{"compound": "FeMoNiRh", "space_group": "I4̄m2", "system": "(100) facet, 5.5 Å film", "method": "DFT-PBEsol", "D(E) averaged from about 0.2 eV below to about 0.2 eV above EF [states/eV per atom]": 1.100, "spin polarisation near the Fermi level [%]": -18.56, "maximum spin magnetic moment on a single atom [Bohr magnetons]": 2.916}
{"compound": "As₂CuHf₆", "space_group": "P6̄2m", "system": "(101̄0) facet, 19.0 Å film", "method": "DFT-PBEsol", "D(E) averaged from about 0.2 eV below to about 0.2 eV above EF [states/eV per atom]": 0.821}